Calculated properties

With r2SCAN meta-GGA, we obtain for the Ge_Sb defect in monoclinic As3 Sb1 Si2 Zn2 [C2] (1/4 substitution) (remark: doubtful) a total magnetization of the cell of 0.237 μ_B and a largest local magnetic moment (spin contribution) of 0.056 μ_B.
Calculations on tetragonal barium silver arsenide Ba2Ag6As5(101) [I4/mmm] (film thickness 8.9 Å) with BEEF-vdW yield a calculated band gap of 0.00 eV.
With HSE06 hybrid DFT, we obtain for Ta substituting for Ge in A15 Mo3Ge [Pm-3n] (1 in 8) a DOS within ~0.4 eV of EF of 0.428 states/eV per atom.
Calculations on a two-dimensional structure of rhombohedral Bi2 S2 Te1 [R-3m] (1 ML) with rVV10 yield an energy of cleavage of 0.39 J m-2.
With optPBE-vdW, we obtain for the (11-20) surface of RuCo3 [P-6m2] (6.4 Å film) (remark: doubtful: it includes the strain energy of another functional's geometry) a γ_surf of 2.64 J m-2.
Calculations on tetragonal magnesium gallium telluride MgGa2Te4(101) [I-42m] (film thickness 21.4 Å) with HISS yield an E_vac − E_VBM of 6.12 eV.
Calculations on the neutral Al_Sc defect (next to 1 Ag, 3 Al and 4 Ga) in rhombohedral intermetallic Sc4AgGa2Al [R-3m] (32-atom host supercell, chemical potentials taken from the elemental phases) with DFT (PBEsol) yield a defect formation enthalpy ΔHf of 0.79 eV.
Calculations on rhombohedral intermetallic Pt3Ni(11-20) [R-3m] (film thickness 5.4 Å) with HSE03 (remark: doubtful: it includes the strain energy of another functional's geometry) yield a γ_surf of 2.15 J m-2.